Formula  Space group  Case  Functional  Result
Ba3Hf2O7  I4/mmm  Hf-site Lu (Lu_Hf), sublattice concentration 1/4  DFT (r2SCAN)  lattice constant a 4.201 Å; lattice constant c 21.78 Å; mean distance from the doped site to its 6 nearest neighbours 2.163 Å; change in volume per atom 1.981 %
C2Hf3N3Ti2  Imm2  neutral vacancy on the Ti sublattice (V_Ti) (next to 4 C and 2 N), cell size N_atoms = 50  DFT (r2SCAN)  mean outward shift of the defect site's first shell of neighbours 0.117 Å; largest shift of a host atom 0.147 Å
As3In5N2  Cm  N-site Si (Si_N), sublattice concentration 1/6  DFT (r2SCAN)  substitution energy 0.77 eV
GaMg2Ru  P63/mmc  Ru-site Ag (Ag_Ru), sublattice concentration 1/8  DFT (r2SCAN)  lattice constant a 4.345 Å; lattice constant c 8.696 Å; mean distance from the doped site to its 3 nearest neighbours 2.637 Å; change in volume per atom 1.502 %
As2SSc3  Immm  (010) surface, 10.7 Å slab  HSE03  work function 3.37 eV
As2GeMg  I-42d  Mg-site Co (Co_Mg), sublattice concentration 1/8  PBEsol+DMFT  largest lasting moment of a d shell in the paramagnet 2.815 μB; largest instantaneous moment of a d shell 2.872 μB
In2Pt5  Cccm  (010) surface, 12.2 Å slab  DFT (r2SCAN)  density of states within about 0.2 eV of the Fermi level 0.536 states/eV per atom
Co2NiPd3  P3m1  (11-20) surface, 3.9 Å slab  DFT (r2SCAN)  mean distance to the nearest neighbour 2.441 Å; distance between the film's outermost nuclei 2.749 Å; shortest distance between two atoms 2.245 Å
CuGe2Pd8  Immm  (001) surface, 5.7 Å slab  hybrid DFT (HSE06)  work function 5.12 eV
C4SiTaTi6  P-6m2  Ta-site Nb (Nb_Ta), sublattice concentration 1/4  hybrid DFT (HSE06)  substitution energy 0.02 eV
Au3P7Sn  P21/m  -  DFT (r2SCAN)  lattice constant a 6.331 Å; lattice constant b 11.06 Å; lattice constant c 6.450 Å
BiCu3Sn2  P63/mmc  (10-10) surface, 7.3 Å slab  DFT (r2SCAN)  surface energy 0.61 J/m2